Task: estimate the GGA-PBE result for the (100) facet of InSc2N3 [C2/m, monoclinic] (4.8 Å film) (remark: doubtful: it includes the strain energy of another functional's geometry).
Answer: surface energy σ 2.0 J/m^2

Q: What does GGA-PBEsol give for the (001) surface of Hg2As3I [C2/c] (12.5 Å film) (remark: doubtful: it includes the strain energy of another functional's geometry)?
A: The surface energy σ is 0.5 J/m^2.

Q: What does GGA-PBE give for B20 FeSi?
A: The computed band gap is 0.2 eV.
Measurements on it find a band gap of 0.06 eV (cubic, approximate, below 100 K; gap closes at higher temperature).

Q: What does MACE-MPA-0 (machine-learned potential) give for the (11-20) facet of AlIn2As3 [P3m1, trigonal] (8.5 Å film)?
A: The surface energy σ is 0.5 J/m^2.